DFT results

compound	case	theory	remark	electron affinity measured from the bulk E_C to the mean of the two surface vacuum levels [eV]
isolated slab with 8 metal-atom layers built from bulk P21/c ZrO2 in the (-111) orientation	with 4 × (O replaced by 2 F) on each face per 44 Å² cell	r2SCAN+rVV10	not checked against measurements; the k-mesh can miss a band edge	5.39
a free-standing (010) film of 6 cation layers cut from polar orthorhombic (Pca21) HfO2	polar axis c, at -3% biaxial strain, bare	HSE06 on r2SCAN+rVV10 geometries	not checked against measurements; the k-mesh can miss a band edge	2.62
isolated slab with 2 metal-atom layers built from bulk ferroelectric Pca21 Hf0.5Zr0.5O2 in the (010) orientation	polar axis c, Hf and Zr in alternate planes, with 2 × (O replaced by 2 F) on each face per 27 Å² cell	r2SCAN+rVV10	not checked against measurements; it may have no barrier to the lower form; only metastable; the k-mesh can miss a band edge	5.38
a free-standing (100) film of 10 cation layers cut from α-PbO2-type (Pbcn) TiO2	indexed on a 4.5 × 5.5 × 4.9 Å cell, bare	r2SCAN+rVV10	not checked against measurements; the k-mesh can miss a band edge	5.10